NaBaCdBi (space group F-43m)
functional: HSE06
ΔH_f: -0.6 eV per atom

Al2Se3S2 (space group Cm, #8)
functional: r²SCAN
ΔH_f: -0.7 eV per atom

Al7P3AsSb3 (space group Imm2)
functional: r²SCAN
remark: doubtful: it includes the strain energy of another functional's geometry
ΔH_f: -0.1 eV per atom

Cs2PtBi2 (space group Cmcm)
functional: HSE06
remark: doubtful: it includes the strain energy of another functional's geometry
ΔH_f: -0.5 eV per atom

HgAgCuSiS4 (space group I-4, #82)
functional: LDA
ΔH_f: -0.5 eV per atom

CuNi3 (space group Pmm2, #25)
functional: HSE06
remark: doubtful: it includes the strain energy of another functional's geometry
ΔH_f: 0.0 eV per atom

Al2CoPt2MnTi2 (space group P-4m2, #115)
functional: LDA
remark: doubtful: it includes the strain energy of another functional's geometry
ΔH_f: -0.8 eV per atom

Ti3Fe2Ag (space group P4/mmm)
functional: r²SCAN
ΔH_f: -0.1 eV per atom